Relaxed structures from a DFT study of interstitial H near the interface of SiO2 on GaN(1-100)

They can include metastable forms and reference structures, such as a clean host or a free molecule. Learned potentials proposed many of the starting structures, and made any amorphous part.

A periodic cell (Ga80H5N80O70Si35, charge +1), relaxed in r2SCAN:
270
Lattice="12.7344 0 0 0 10.3688 0 -0.7418 0.9081 25.2844" pbc="T T T"
N 10.896 4.716 0.406
Ga 10.899 2.75 0.584
N 4.575 4.859 0.626
Ga 10.927 7.946 0.643
Ga 1.388 8.034 0.613
N 10.858 9.902 0.645
N 1.474 10.072 0.583
N 7.711 4.63 0.689
N 1.4 4.772 0.664
Ga 7.744 8.031 0.684
Ga 1.41 2.85 0.806
Ga 4.619 2.908 0.806
Ga 4.561 8.071 0.805
N 4.629 10.033 0.818
Ga 7.742 2.723 0.949
N 7.707 10.002 0.894
Ga 12.502 0.241 1.51
Ga 9.335 5.379 1.544
Ga 12.465 5.444 1.475
N 12.522 2.195 1.557
Ga 2.985 5.507 1.606
N 9.344 7.325 1.619
N 12.548 7.394 1.585
Ga 9.35 0.221 1.727
Ga 3.01 0.295 1.709
N 2.992 2.247 1.677
N 9.416 2.167 1.717
Ga 6.178 5.445 1.655
N 2.921 7.447 1.67
N 6.165 7.388 1.68
Ga 6.163 0.277 1.84
N 6.117 2.217 1.826
N 12.505 4.794 3.339
Ga 12.508 2.836 3.432
N 2.972 4.821 3.429
N 9.348 4.784 3.41
Ga 12.53 8.016 3.433
N 12.533 9.982 3.368
Ga 9.374 2.833 3.522
Ga 2.976 2.869 3.524
N 6.154 4.812 3.488
Ga 2.943 8.036 3.513
Ga 6.162 8.009 3.528
Ga 9.351 7.979 3.467
N 9.354 9.937 3.522
N 2.968 9.994 3.497
Ga 6.154 2.864 3.61
N 6.151 9.959 3.606
Ga 1.351 5.439 4.346
Ga 10.961 0.228 4.388
Ga 1.354 0.259 4.38
N 1.359 2.215 4.372
N 7.778 2.194 4.439
N 10.964 2.185 4.404
Ga 7.77 5.43 4.395
Ga 10.942 5.428 4.35
Ga 4.552 5.453 4.408
N 1.356 7.39 4.41
N 4.541 7.397 4.42
N 7.765 7.374 4.417
N 10.958 7.377 4.384
Ga 7.773 0.235 4.46
Ga 4.547 0.255 4.467
N 4.541 2.21 4.453
Ga 1.361 2.841 6.226
Ga 10.94 2.834 6.242
N 1.362 4.796 6.186
N 4.557 4.8 6.235
N 7.761 4.789 6.227
N 10.936 4.789 6.193
Ga 10.954 8.011 6.24
N 1.367 9.978 6.209
N 10.952 9.966 6.22
Ga 4.554 2.847 6.281
Ga 7.767 2.835 6.274
Ga 1.369 8.022 6.258
Ga 4.546 8.022 6.274
Ga 7.758 8.013 6.264
N 4.544 9.972 6.272
N 7.759 9.965 6.274
N 2.949 2.198 7.142
Ga 2.949 5.436 7.143
N 6.162 2.197 7.16
N 9.357 2.193 7.178
N 12.519 2.193 7.152
Ga 6.165 5.43 7.156
Ga 9.355 5.423 7.157
Ga 12.515 5.429 7.151
N -0.201 7.381 7.201
N 2.951 7.388 7.199
N 6.147 7.38 7.166
N 9.365 7.374 7.154
Ga -0.208 10.607 7.164
Ga 2.946 10.612 7.169
Ga 6.151 10.609 7.169
Ga 9.363 10.606 7.163
Ga -0.228 2.834 8.986
Ga 2.956 2.836 8.973
Ga 6.163 2.839 8.997
Ga 9.341 2.833 9.025
N -0.225 4.79 8.987
N 2.95 4.793 8.968
N 6.167 4.792 8.989
N 9.35 4.782 8.993
Ga 6.14 8.015 9.013
Ga 9.368 8.015 8.992
N -0.208 9.963 8.99
N 2.951 9.969 8.99
N 6.142 9.964 8.984
N 9.351 9.97 8.989
Ga -0.183 8.015 9.063
Ga 2.952 8.024 9.064
N 1.365 2.174 9.859
N 4.561 2.182 9.862
N 7.738 2.208 9.95
N 10.93 2.197 9.941
Ga 4.554 5.438 9.879
Ga 7.765 5.404 9.938
Ga 1.365 5.452 9.912
N 7.762 7.356 9.86
Ga 1.375 10.578 9.943
Ga 4.546 10.591 9.913
Ga 7.735 10.621 9.88
Ga 10.943 10.606 9.916
Ga 10.926 5.41 9.954
N 4.546 7.388 9.981
N 10.95 7.364 9.95
N 1.397 7.396 10.08
Ga 1.371 2.864 11.64
Ga 7.769 8.03 11.649
Ga 4.546 2.841 11.665
N 1.354 4.827 11.718
N 4.555 4.798 11.678
N 10.944 9.948 11.727
N 4.525 9.954 11.73
N 7.718 9.975 11.676
Ga 7.708 2.83 11.817
Ga 10.936 2.844 11.783
N 7.781 4.772 11.794
N 10.901 4.791 11.803
Ga 10.952 8 11.776
N 1.381 9.928 11.763
Ga 4.569 8.02 11.853
Ga 1.407 8.008 12.024
N 2.944 2.222 12.521
N -0.169 2.141 12.615
N 9.332 2.143 12.645
N 6.245 7.329 12.613
Ga 9.321 10.579 12.6
N 6.083 2.135 12.718
Ga 2.977 5.407 12.656
Ga 6.142 5.374 12.655
N 9.316 7.416 12.652
Ga -0.208 10.54 12.7
Ga 6.129 10.541 12.67
Ga 2.955 10.61 12.726
Ga -0.22 5.363 12.755
Ga 9.335 5.435 12.811
N -0.249 7.316 12.908
N 3.094 7.361 13.116
H 9.359 2.42 13.629
Si 0.029 2.755 14.248
Si 2.888 2.859 14.166
O 2.876 4.446 14.159
O 5.986 4.404 14.184
O 6.087 9.533 14.194
O 9.162 9.769 14.196
H 2.88 10.275 14.201
Si 5.751 2.832 14.325
O -0.202 4.336 14.258
Si 6.368 7.961 14.262
Si 9.214 8.173 14.262
O -0.23 9.607 14.275
Si 12.146 8.066 14.516
O 9.441 5.02 14.586
O 1.501 2.295 14.787
O 4.268 2.35 14.822
Si 3.627 7.467 14.899
O 7.825 7.593 14.896
O 10.602 7.741 14.947
O 5.207 7.072 14.954
O 11.642 1.917 15.057
O 6.673 2.139 15.421
O 3.671 8.907 15.69
O 0.166 7.366 15.754
O 2.857 6.433 15.871
Si 9.338 4.705 16.16
O 7.881 4.128 16.527
Si 11.353 2.294 16.597
O 10.362 3.535 16.603
Si 7.255 2.687 16.818
O 8.232 1.463 17.144
O 9.596 5.879 17.241
O 0.017 2.731 17.27
Si 3.887 9.17 17.29
O 10.77 1.034 17.423
Si 0.09 7.585 17.371
Si 2.78 6.42 17.502
O 0.389 9.167 17.555
O 2.787 10.304 17.664
O 1.236 6.592 17.951
O 3.62 7.721 17.988
O 5.28 9.641 18
O 6.268 2.925 18.06
Si 9.349 1.076 18.198
O 3.411 5.11 18.21
O 11.471 7.296 18.186
Si 1.418 9.992 18.471
Si 10.108 6.542 18.614
Si 0.412 2.505 18.814
O 9.029 10.029 18.829
O 0.788 0.963 19.072
O 1.625 3.461 19.148
O 8.932 7.511 19.148
O 9.389 2.246 19.324
O 4.135 2.797 19.402
Si 3.089 4.014 19.365
Si 5.723 2.55 19.521
Si 5.616 9.844 19.599
O 1.797 9.003 19.672
O 11.935 2.934 19.779
Si 8.535 8.896 19.847
O 6.027 1.013 19.87
O 10.428 5.599 19.924
O 6.921 8.972 20.049
Si 10.567 2.396 20.423
O 4.292 9.538 20.513
O 6.377 3.429 20.728
Si 2.894 8.754 20.805
O 3.11 4.635 20.859
O 3.263 7.202 20.885
O 10.861 0.913 20.97
O 8.152 5.348 21.155
O 5.457 5.832 21.222
O 9.389 9.09 21.237
Si 9.751 5.086 21.31
O 10.07 3.502 21.489
Si 6.677 4.798 21.528
Si 3.86 5.88 21.524
O 12.031 8.977 21.762
Si 10.681 9.905 21.791
O 2.047 9.121 22.134
O 10.35 5.768 22.699
Si 0.564 9.263 22.753
O 3.456 5.809 23.113
O 0.327 10.878 23.075
O 6.684 4.691 23.157
O 10.547 10.417 23.32
H 1.27 3.34 23.586
O 2.666 0.873 23.81
O 8.234 11.092 23.818
O 8.267 6.618 23.934
O 5.445 11.112 23.88
Si 9.873 6.477 24.086
O 5.625 6.838 24.117
Si 6.894 5.867 24.237
O 0.537 8.457 24.152
Si 9.772 1.05 24.282
Si 1.143 1.157 24.258
O 0.868 2.841 24.315
O 10.166 2.607 24.359
Si 4.036 6.647 24.361
O 10.445 7.934 24.363
Si 6.88 1.201 24.543
Si 4.054 1.319 24.502
O 3.993 2.919 24.528
O 3.469 8.126 24.517
H 7.048 8.752 24.458
O 6.941 2.775 24.666
H 0.686 6.025 24.984

A periodic cell (Ga80H5N80O70Si35, charge -1), relaxed in r2SCAN:
270
Lattice="12.7344 0 0 0 10.3688 0 -0.7418 0.9081 25.2844" pbc="T T T"
N 10.877 4.675 0.422
Ga 1.434 2.556 0.453
Ga 10.908 2.697 0.616
N 1.39 4.634 0.641
N 7.702 4.588 0.715
N 4.571 4.818 0.662
Ga 10.933 7.912 0.69
Ga 7.719 8.004 0.696
Ga 1.359 8.106 0.662
N 10.815 9.862 0.693
N 4.575 10.004 0.736
Ga 4.502 8.038 0.762
Ga 4.588 2.873 0.873
N 1.372 9.956 0.89
N 7.671 9.974 0.898
Ga 7.722 2.673 0.967
Ga 12.504 5.352 1.462
Ga 12.504 0.203 1.566
N 12.518 2.16 1.555
Ga 9.332 5.34 1.557
Ga 2.923 5.427 1.581
N 9.315 7.288 1.639
N 12.526 7.3 1.612
Ga 2.92 0.237 1.663
Ga 9.319 0.19 1.744
N 9.397 2.134 1.75
N 2.979 2.192 1.675
Ga 6.156 5.419 1.666
N 2.913 7.365 1.671
N 6.131 7.362 1.675
Ga 6.094 0.232 1.81
N 6.119 2.171 1.87
Ga 12.519 2.786 3.386
N 12.496 4.747 3.363
N 2.954 4.772 3.44
N 9.334 4.751 3.434
Ga 12.515 7.979 3.429
Ga 2.939 2.813 3.479
Ga 9.366 2.799 3.536
N 6.142 4.779 3.507
Ga 9.332 7.947 3.474
Ga 2.928 8.004 3.484
Ga 6.131 7.978 3.516
N 9.32 9.904 3.55
N 12.466 9.934 3.47
N 2.979 9.952 3.531
Ga 6.141 2.827 3.63
N 6.124 9.926 3.6
Ga 1.34 5.4 4.336
Ga 10.941 5.391 4.346
Ga 1.341 0.204 4.362
Ga 10.929 0.202 4.418
N 1.345 2.166 4.386
N 10.957 2.16 4.423
Ga 4.524 5.416 4.396
Ga 7.755 5.403 4.396
N 7.738 7.346 4.429
N 10.934 7.337 4.406
N 1.345 7.35 4.421
N 4.525 7.358 4.434
Ga 4.522 0.226 4.464
Ga 7.739 0.205 4.452
N 4.522 2.183 4.47
N 7.767 2.165 4.473
Ga 1.349 2.808 6.209
Ga 10.933 2.81 6.238
N 1.351 4.767 6.203
N 7.748 4.767 6.247
N 10.924 4.766 6.214
Ga 1.358 7.998 6.245
Ga 10.938 7.988 6.237
N 1.355 9.951 6.233
Ga 4.534 2.823 6.274
Ga 7.755 2.813 6.283
N 4.545 4.777 6.25
Ga 4.53 7.998 6.263
Ga 7.739 7.992 6.259
N 4.538 9.948 6.295
N 7.737 9.943 6.288
N 10.921 9.94 6.265
Ga 2.936 5.414 7.138
Ga 12.507 5.408 7.148
N 2.934 2.177 7.159
N 6.148 2.181 7.18
N 9.346 2.176 7.2
N 12.508 2.172 7.17
Ga 6.149 5.411 7.153
Ga 9.345 5.404 7.156
N -0.213 7.359 7.214
N 2.938 7.366 7.213
N 6.132 7.36 7.18
N 9.346 7.355 7.17
Ga 2.933 10.59 7.163
Ga 6.134 10.592 7.171
Ga 9.339 10.588 7.172
Ga 12.514 10.584 7.161
Ga -0.235 2.822 8.985
Ga 2.944 2.824 8.97
Ga 6.152 2.829 8.998
Ga 9.333 2.822 9.028
N -0.232 4.779 9.003
N 2.941 4.782 8.983
N 6.158 4.781 9.005
N 9.342 4.772 9.01
Ga 6.129 8.004 9.009
Ga 9.355 8.003 8.991
N -0.219 9.952 9.007
N 2.942 9.957 9.005
N 6.132 9.953 9.002
N 9.334 9.958 9.011
Ga -0.194 8.004 9.057
Ga 2.942 8.012 9.057
N 1.356 2.167 9.877
N 4.551 2.175 9.876
Ga 1.358 5.444 9.914
Ga 4.545 5.43 9.879
Ga 7.757 5.396 9.94
N 7.75 7.348 9.873
Ga 1.365 10.571 9.942
Ga 4.535 10.584 9.913
Ga 7.723 10.614 9.886
Ga 10.932 10.598 9.915
N 7.729 2.201 9.965
N 10.923 2.189 9.958
Ga 10.92 5.402 9.955
N 4.535 7.38 9.99
N 10.939 7.356 9.962
N 1.387 7.389 10.091
Ga 1.367 2.864 11.648
Ga 4.539 2.839 11.667
N 1.352 4.828 11.732
N 4.551 4.797 11.69
Ga 7.761 8.026 11.652
N 10.935 9.948 11.738
N 4.519 9.953 11.74
N 7.709 9.971 11.69
Ga 7.705 2.827 11.818
Ga 10.931 2.842 11.788
N 7.78 4.77 11.811
N 10.9 4.79 11.815
Ga 4.563 8.019 11.846
Ga 10.944 7.999 11.777
N 1.372 9.93 11.774
Ga 1.397 8.009 12.014
N 2.941 2.22 12.535
N -0.175 2.145 12.636
N 6.237 7.328 12.622
Ga 9.312 10.577 12.604
N 6.079 2.135 12.726
N 9.327 2.142 12.658
Ga 2.974 5.412 12.664
Ga 6.137 5.371 12.658
N 9.309 7.415 12.663
Ga -0.216 10.544 12.7
Ga 6.121 10.54 12.674
Ga 2.949 10.607 12.73
Ga -0.223 5.368 12.76
Ga 9.337 5.434 12.819
N -0.255 7.323 12.921
N 3.09 7.375 13.114
H 9.351 2.418 13.642
Si 2.895 2.86 14.174
O 2.894 4.447 14.167
O 5.991 4.405 14.196
O 6.078 9.533 14.203
O 9.148 9.77 14.205
H 2.878 10.271 14.208
Si 0.037 2.766 14.262
Si 5.755 2.831 14.329
O -0.18 4.349 14.271
Si 6.359 7.96 14.266
Si 9.205 8.174 14.267
O -0.25 9.625 14.284
Si 12.135 8.082 14.522
O 9.498 5.033 14.599
O 1.509 2.304 14.803
O 4.273 2.348 14.834
Si 3.616 7.497 14.89
O 7.816 7.592 14.903
O 5.191 7.079 14.961
O 10.593 7.751 14.957
O 11.663 1.947 15.103
O 6.685 2.142 15.423
O 3.675 8.912 15.73
O 2.805 6.46 15.82
O 0.159 7.406 15.77
Si 9.393 4.727 16.175
O 7.946 4.11 16.502
Si 11.403 2.326 16.649
O 10.467 3.614 16.657
Si 7.262 2.705 16.817
O 8.212 1.474 17.187
O 0.085 2.683 17.336
O 9.572 5.917 17.254
Si 3.907 9.12 17.342
O 10.765 1.074 17.44
Si 2.753 6.383 17.445
Si 0.093 7.588 17.39
O 0.441 9.145 17.637
O 2.825 10.26 17.753
O 1.22 6.554 17.933
O 6.242 3.014 18.019
O 3.346 5.004 18.039
O 3.63 7.641 17.982
O 5.315 9.57 18.033
Si 9.354 1.132 18.236
O 11.461 7.32 18.178
Si 10.095 6.584 18.625
Si 1.468 9.936 18.585
Si 0.443 2.449 18.893
O 9.059 10.097 18.895
O 8.926 7.574 19.131
O 0.808 0.906 19.165
O 9.406 2.345 19.307
O 1.681 3.362 19.278
Si 3.098 4.078 19.35
Si 5.789 2.629 19.517
O 4.208 2.935 19.532
Si 5.666 9.899 19.615
O 6.101 1.076 19.764
O 11.953 2.922 19.813
O 1.89 8.934 19.759
O 10.43 5.657 19.932
Si 8.585 8.942 19.902
O 6.969 9.045 20.115
Si 10.55 2.46 20.456
O 4.333 9.708 20.526
O 6.528 3.453 20.701
O 3.024 4.952 20.69
O 10.746 0.983 21.019
Si 2.961 8.933 20.966
O 8.164 5.45 21.167
O 5.461 5.793 21.2
O 3.439 7.442 21.248
Si 9.759 5.163 21.337
O 9.501 9.065 21.25
O 10.052 3.577 21.492
Si 6.719 4.823 21.541
Si 3.887 5.961 21.584
H 1.43 3.229 21.669
O -0.549 9.23 21.782
Si 10.741 9.963 21.841
O 2.119 9.527 22.186
O 1.194 3.343 22.594
O 10.363 5.817 22.713
Si 0.637 9.645 22.871
O 0.322 0.869 23.136
O 3.514 5.677 23.14
O 6.715 4.666 23.154
O 10.571 10.4 23.374
O 2.673 1.297 23.661
Si 1.224 2.116 23.668
O 8.231 11.014 23.831
O 5.445 11.134 23.851
O 8.264 6.585 23.959
Si 9.873 6.463 24.133
O 5.622 6.78 24.135
O 0.575 8.688 24.153
Si 9.759 1.008 24.336
Si 6.898 5.824 24.271
O 10.115 2.572 24.377
Si 4.031 6.561 24.39
O 10.433 7.921 24.394
Si 6.882 1.174 24.542
Si 4.052 1.404 24.461
O 3.453 8.04 24.488
H 7.02 8.708 24.472
O 4.259 2.985 24.609
O 7.057 2.742 24.674
H 0.678 5.929 24.977

A periodic cell (Ga80H5N80O70Si35, charge +1), relaxed in HSE06:
270
Lattice="12.7344 0 0 0 10.3688 0 -0.7418 0.9081 25.2844" pbc="T T T"
N 10.891 4.716 0.419
N 4.574 4.851 0.629
Ga 1.406 8.051 0.606
N 10.848 9.925 0.623
N 1.466 10.043 0.6
Ga 1.416 2.811 0.677
Ga 10.912 2.79 0.687
N 7.714 4.626 0.695
N 1.397 4.761 0.667
Ga 10.937 7.93 0.671
Ga 7.731 8.024 0.699
Ga 4.596 2.897 0.804
Ga 4.552 8.067 0.808
N 4.623 10.024 0.818
Ga 7.725 2.713 0.924
N 7.698 10 0.893
Ga 12.544 0.241 1.511
Ga 12.5 5.444 1.485
N 12.51 2.193 1.558
Ga 9.322 5.384 1.558
Ga 2.974 5.491 1.6
N 9.345 7.331 1.628
N 12.553 7.395 1.589
Ga 9.332 0.22 1.729
Ga 2.993 0.289 1.693
N 2.982 2.241 1.672
N 9.41 2.165 1.704
Ga 6.165 5.438 1.657
N 2.922 7.432 1.676
N 6.161 7.381 1.686
Ga 6.143 0.275 1.836
N 6.122 2.215 1.821
N 12.507 4.793 3.345
Ga 12.517 2.832 3.428
N 2.973 4.816 3.431
N 9.35 4.782 3.413
Ga 12.536 8.014 3.437
N 12.528 9.98 3.368
Ga 9.371 2.831 3.527
Ga 2.971 2.861 3.502
N 6.155 4.808 3.489
Ga 2.945 8.031 3.508
Ga 6.159 8.005 3.53
Ga 9.351 7.979 3.479
N 9.355 9.939 3.516
N 2.969 9.99 3.494
Ga 6.153 2.859 3.604
N 6.152 9.956 3.602
Ga 1.358 5.434 4.347
Ga 10.964 0.229 4.386
Ga 1.359 0.253 4.376
N 1.36 2.21 4.37
N 4.541 2.207 4.447
N 7.779 2.192 4.436
N 10.963 2.187 4.4
Ga 4.549 5.447 4.406
Ga 7.767 5.427 4.397
Ga 10.947 5.426 4.352
N 1.358 7.386 4.411
N 4.542 7.392 4.422
N 7.765 7.372 4.418
N 10.96 7.375 4.386
Ga 7.769 0.232 4.457
Ga 4.543 0.252 4.461
Ga 1.366 2.837 6.221
Ga 10.943 2.832 6.24
N 1.365 4.793 6.188
N 4.561 4.797 6.234
N 7.764 4.786 6.228
N 10.939 4.788 6.194
Ga 10.958 8.01 6.24
N 1.369 9.975 6.208
N 10.953 9.965 6.217
Ga 4.555 2.843 6.272
Ga 7.769 2.833 6.272
Ga 1.373 8.019 6.256
Ga 4.548 8.018 6.271
Ga 7.76 8.011 6.264
N 4.548 9.97 6.269
N 7.762 9.963 6.271
N 2.953 2.196 7.14
N 12.522 2.192 7.149
Ga 2.953 5.432 7.141
Ga 12.52 5.426 7.15
N 6.165 2.196 7.156
N 9.36 2.192 7.175
Ga 6.166 5.426 7.154
Ga 9.359 5.421 7.156
N -0.197 7.379 7.2
N 2.954 7.385 7.198
N 6.15 7.377 7.163
N 9.368 7.373 7.153
Ga -0.204 10.605 7.16
Ga 2.95 10.609 7.165
Ga 6.152 10.606 7.164
Ga 9.366 10.604 7.16
Ga -0.221 2.832 8.982
Ga 2.962 2.833 8.97
Ga 6.167 2.837 8.992
Ga 9.346 2.831 9.022
N -0.219 4.79 8.986
N 2.955 4.791 8.967
N 6.172 4.79 8.987
N 9.356 4.781 8.992
Ga 6.144 8.012 9.008
Ga 9.373 8.012 8.99
N -0.203 9.962 8.986
N 2.957 9.967 8.987
N 6.147 9.963 8.979
N 9.357 9.969 8.985
Ga -0.178 8.013 9.06
Ga 2.957 8.021 9.061
N 1.371 2.173 9.858
N 4.568 2.181 9.862
N 7.743 2.207 9.945
N 10.937 2.196 9.936
Ga 1.372 5.45 9.909
Ga 4.559 5.435 9.875
Ga 7.77 5.401 9.934
N 7.767 7.355 9.856
N 10.955 7.363 9.949
Ga 1.38 10.576 9.937
Ga 4.552 10.589 9.907
Ga 7.74 10.619 9.873
Ga 10.949 10.604 9.91
Ga 10.932 5.408 9.952
N 4.552 7.386 9.976
N 1.402 7.395 10.077
Ga 1.377 2.864 11.64
Ga 7.774 8.029 11.643
Ga 4.556 2.839 11.666
N 1.362 4.827 11.716
N 4.563 4.796 11.675
N 10.951 9.947 11.721
N 4.534 9.953 11.723
N 7.723 9.973 11.668
Ga 7.716 2.828 11.811
Ga 10.944 2.843 11.778
N 7.788 4.77 11.791
N 10.908 4.791 11.802
Ga 4.577 8.018 11.845
Ga 10.961 8 11.775
N 1.386 9.925 11.757
Ga 1.413 8.007 12.019
N 2.952 2.221 12.516
N -0.163 2.139 12.616
N 9.34 2.14 12.634
Ga 6.148 5.37 12.649
N 6.252 7.326 12.605
N 9.322 7.418 12.644
Ga 9.327 10.575 12.588
N 6.096 2.132 12.723
Ga 2.986 5.402 12.653
Ga -0.2 10.538 12.693
Ga 6.136 10.538 12.662
Ga 2.963 10.609 12.715
Ga -0.212 5.362 12.751
Ga 9.341 5.438 12.805
N -0.24 7.317 12.911
N 3.104 7.36 13.102
H 9.366 2.411 13.617
Si 0.043 2.755 14.245
Si 2.898 2.854 14.159
O -0.189 4.332 14.25
O 2.887 4.439 14.152
O 5.992 4.397 14.174
Si 6.375 7.959 14.25
Si 9.217 8.176 14.25
O 6.096 9.527 14.181
O 9.164 9.768 14.183
H 2.884 10.272 14.196
Si 5.759 2.83 14.328
O -0.228 9.607 14.267
Si 12.147 8.071 14.517
O 9.442 5.045 14.586
O 1.512 2.295 14.782
O 4.276 2.344 14.813
O 5.213 7.07 14.938
Si 3.638 7.473 14.881
O 7.831 7.598 14.885
O 10.603 7.749 14.935
O 11.663 1.926 15.07
O 6.666 2.159 15.453
O 3.693 8.906 15.679
O 2.854 6.444 15.844
O 0.152 7.388 15.773
Si 9.335 4.723 16.152
O 7.873 4.165 16.52
Si 11.358 2.322 16.598
O 10.345 3.54 16.581
Si 7.249 2.732 16.838
O 8.23 1.522 17.193
O 0.004 2.782 17.283
O 9.611 5.872 17.256
Si 3.893 9.16 17.281
O 10.773 1.073 17.435
Si 0.097 7.578 17.39
Si 2.79 6.413 17.472
O 0.383 9.154 17.612
O 2.785 10.287 17.639
O 1.252 6.584 17.936
O 3.626 7.71 17.967
O 5.278 9.63 18.005
O 6.281 2.991 18.088
Si 9.359 1.102 18.216
O 3.422 5.097 18.159
O 11.495 7.255 18.224
Si 1.436 9.999 18.48
Si 10.122 6.52 18.631
Si 0.431 2.531 18.814
O 9.056 10.032 18.802
O 0.808 0.988 19.039
O 1.633 3.492 19.146
O 8.955 7.501 19.157
Si 3.103 4.034 19.344
O 9.418 2.235 19.386
O 4.13 2.8 19.386
Si 5.714 2.565 19.526
Si 5.635 9.855 19.593
O 1.844 9.051 19.699
O 6.043 1.027 19.836
O 11.96 2.95 19.797
Si 8.565 8.903 19.823
O 10.416 5.556 19.944
O 6.956 8.997 20.034
Si 10.622 2.378 20.448
O 4.335 9.561 20.534
O 6.346 3.419 20.762
O 3.154 4.682 20.814
Si 2.931 8.793 20.838
O 3.302 7.243 20.908
O 10.929 0.907 20.995
O 8.166 5.269 21.185
O 5.488 5.85 21.236
O 9.447 9.088 21.195
Si 9.762 5.063 21.338
Si 3.884 5.906 21.524
O 10.129 3.463 21.582
Si 6.665 4.783 21.555
O 12.094 8.965 21.769
Si 10.747 9.871 21.762
O 2.091 9.165 22.162
O 10.34 5.724 22.74
Si 0.61 9.284 22.793
O 3.49 5.814 23.105
O 0.312 10.866 23.125
O 6.679 4.69 23.183
O 10.537 10.365 23.291
H 10.157 2.982 23.364
O 2.624 0.944 23.846
O 8.198 11.021 23.796
O 8.266 6.613 23.938
O 5.43 11.105 23.884
Si 9.866 6.475 24.111
O 5.628 6.848 24.14
O 0.556 8.43 24.158
Si 9.72 0.905 24.269
Si 1.086 1.299 24.261
O 10.112 2.561 24.255
Si 6.888 5.876 24.252
O 0.722 2.852 24.36
Si 4.037 6.64 24.367
O 10.433 7.927 24.381
Si 6.859 1.178 24.542
Si 4.031 1.327 24.502
O 3.473 8.115 24.527
H 7.057 8.745 24.468
O 7.058 2.743 24.647
O 4.11 2.918 24.55
H 0.688 6.015 24.99
